Simulation summary

crystal  symmetry  theory  avg. Bader charge (Y) [e]  avg. Bader charge (Ni) [e]  avg. Bader charge (Al) [e]
intermetallic Y4NiAl12  Im-3m  r²SCAN  1.34  -2.75  -0.22